First-principles data

Cl-precovered (10.3 atoms/nm²), Si-terminated C54-TiSi$_2$(111) with adsorbed Si$_3$H$_8$, slab cell with a surface area of 1.36 nm² / RPBE//rev-vdW-DF2 (remark: the same calculation in rev-vdW-DF2 missed its lab check on clean surfaces; the surface itself rearranges; the layer rearranges into a lower form than its reference; an adsorbed state may be short-lived; it may split as it lands; the layer has a lower arrangement that the search missed; may include a further rebuilding of the surface; it binds differently on the clean surface) / adsorption energy relative to that on the clean surface (positive = destabilized): -0.24 eV
Ru(CO)4 adsorbed on Ru(0001) precovered with 9.8 H per nm², 1.02 nm² cell / optB88-vdW//rev-vdW-DF2 (remark: the same calculation in rev-vdW-DF2 missed its lab check on clean surfaces; it may split as it lands; an adsorbed state may be short-lived) / adsorption energy relative to that on the clean surface (positive = destabilized): 0.57 eV
(CH3)2NNH2 adsorbed on Rh(111) precovered with 7.9 NH per nm², 1.01 nm² cell / rev-vdW-DF2 (remark: this method missed its lab check on clean surfaces; it binds differently on the clean surface) / adsorption energy relative to that on the clean surface (positive = destabilized): 1.05 eV
MoCl$_5$* on Cl-precovered Mo(110), 8.0 Cl nm⁻², slab cell with a surface area of 1.12 nm² / rev-vdW-DF2 (remark: this method missed its lab check on clean surfaces; the layer rearranges into a higher form than its reference, and a lower one may exist; an adsorbed state may be short-lived; it may split as it lands; it binds differently on the clean surface) / adsorption energy relative to that on the clean surface (positive = destabilized): 5.23 eV
SiH2I2 adsorbed on Si-terminated tetragonal MoSi2(112) precovered with 12.1 O per nm², 1.24 nm² cell / r²SCAN+rVV10//rev-vdW-DF2 (remark: the same calculation in rev-vdW-DF2 missed its lab check on clean surfaces; the surface itself rearranges; the layer has a lower arrangement that the search missed; may include a further rebuilding of the surface; it binds differently on the clean surface) / adsorption energy relative to that on the clean surface (positive = destabilized): -0.10 eV
atomic H adsorbed on Ir(111) precovered with 1.2 (MeCp) per nm², slab cell with a surface area of 1.61 nm² / rev-vdW-DF2 (remark: this method missed its lab check on clean surfaces; the clean surface's cell may differ in width) / adsorption energy relative to that on the clean surface (positive = destabilized): 0.08 eV
Al(Me-amd) adsorbed on Al-terminated θ-CuAl2(001) precovered with 8.2 N per nm², 1.46 nm² cell, Me-amd: N,N'-dimethylacetamidinate / RPBE//rev-vdW-DF2 (remark: the same calculation in rev-vdW-DF2 missed its lab check on clean surfaces; the surface itself rearranges; the search may have missed a lower arrangement of the layer; may include a further rebuilding of the surface; it binds differently on the clean surface) / adsorption energy relative to that on the clean surface (positive = destabilized): -0.84 eV